Calculated properties

formula & case & functional & remark & ¹⁷O quadrupolar coupling constant C_Q [MHz] \\
\hline
a-InGaZnO$_4$ (cooling rate 3 K/ps) & O atom (bonded to 2 Ga and 1 Zn; 3.10 Å from the defect) at interstitial H (charge +1; as a hydroxyl; nearest metals Ga at 2.3 Å, Zn at 2.4 Å, Zn at 2.5 Å, Ga at 2.6 Å and Zn at 3.2 Å) & HSE06 on r²SCAN geometries & such values missed their lab check; a learned potential made the glass & 4.81 \\